Calculated properties

r2SCAN+rVV10 predicts that the Tl-Bi compound Tl7Bi5 [Cm, no. 8] has a heat of formation of 0.0 eV atom⁻¹.